{"formula": "SrFeN2", "sg": "P21/c", "xc": "r2SCAN", "nearest-neighbour Fe–N distance [angstrom]": 1.78, "nearest-neighbour Sr–N distance [angstrom]": 2.55}
{"formula": "OsThSi3", "sg": "I4mm", "case": "Mössbauer signal from 189Os nuclei", "xc": "r2SCAN", "Os quadrupole coupling constant [mm/s]": -10.12, "electric field gradient V_zz at Os [×10²¹ V/m²]": -14.2, "electric field gradient asymmetry η at the osmium nucleus": 0.00}
{"formula": "Au2IrCa5", "sg": "Pbam", "case": "Mössbauer signal from 197Au nuclei", "xc": "r2SCAN", "gold quadrupole splitting Δ [mm/s]": 0.71, "electric field gradient V_zz at Au [×10²¹ V/m²]": 6.10, "electric field gradient asymmetry η at the gold nucleus": 0.77}
{"formula": "rhombohedral bismuth telluride", "xc": "HSE06 + spin-orbit coupling", "600 K thermoelectric power (TEP) without doping [μV K⁻¹]": 9, "900 K thermoelectric power (TEP) without doping [μV K⁻¹]": 7}
{"formula": "YSeO3F", "sg": "P21/m", "case": "antisite oxygen on the fluorine sublattice (O_F)", "xc": "r2SCAN with HSE06 band edges", "number of unpaired electrons in the +1 charge state": 0.00, "number of unpaired electrons in the 0 charge state": 1, "number of unpaired electrons in the -1 charge state": 0.00}
{"formula": "AlHgNaCl4", "sg": "P21/m", "xc": "r2SCAN+rVV10", "electric field gradient V_zz at Hg [×10²¹ V/m²]": -2.13, "electric field gradient asymmetry η at the mercury nucleus": 0.44}
{"formula": "In2ZnIr2NiZr3", "sg": "Amm2", "case": "Mössbauer signal from 193Ir nuclei", "xc": "r2SCAN", "iridium quadrupole splitting Δ [mm/s]": 5.43, "electric field gradient V_zz at Ir [×10²¹ V/m²]": 35.0, "electric field gradient asymmetry η at the iridium nucleus": 0.22}
{"formula": "GaAuY2", "sg": "P4/mmm", "case": "Mössbauer signal from 197Au nuclei", "xc": "r2SCAN", "gold quadrupole splitting Δ [mm/s]": 0.21, "electric field gradient V_zz at Au [×10²¹ V/m²]": 1.96, "electric field gradient asymmetry η at the gold nucleus": 0.00}
{"formula": "Ti3NiS6", "sg": "P-31c", "xc": "r2SCAN + spin-orbit coupling", "magnetocrystalline anisotropy K [MJ/m³]": 0.012, "magnetic anisotropy energy (MAE) [meV per magnetic atom]": 0.012}
{"formula": "VKS2", "sg": "C2/c", "xc": "r2SCAN+rVV10 shifted to the HSE06 gap", "α at 589 nm (direct transitions only) [per μm]": 23}
{"formula": "IrNa2KCl6", "sg": "R3", "xc": "r2SCAN+rVV10", "absolute value of the nuclear quadrupole coupling constant of iridium [MHz]": 8.94, "maximum iridium nuclear quadrupole resonance (NQR) frequency [MHz]": 4.47}
{"formula": "γ-germanium nitride", "sg": "Fd-3m", "case": "mobile electrons", "xc": "HSE06 + spin-orbit coupling", "300 K Seebeck coefficient when doped to 1e+18 carriers per cubic centimeter [μV K⁻¹]": -449, "300 K Seebeck coefficient when doped to 1e+19 carriers per cubic centimeter [μV K⁻¹]": -261, "300 K Seebeck coefficient when doped to 1e+20 carriers per cubic centimeter [μV K⁻¹]": -105, "300 K Seebeck coefficient when doped to 1e+21 carriers per cubic centimeter [μV K⁻¹]": -28}